{"compound": "the reaction HCHO* → HCO* + H* on Ru(0001) precovered with 1.9 chd per nm²", "system": "1.59 nm² cell, chd: 1,3-cyclohexadiene", "method": "harmonic transition-state theory on optB88-vdW//rev-vdW-DF2", "remark": "the same calculation in rev-vdW-DF2 missed its lab check on clean surfaces' barriers; an adsorbed state may be short-lived", "log10 of the reverse rate constant in s⁻¹ at 300 °C, per site at unit coverages": 9.5}